Q: What does DFT-LDA give for Ta$_{10}$AgAu in C2/m (remark: doubtful: it includes the strain energy of another functional's geometry)?
A: The mixing energy relative to Ta$_{5}$Au and Ta$_{5}$Ag in the Cmmm structure is -1.753 meV atom⁻¹.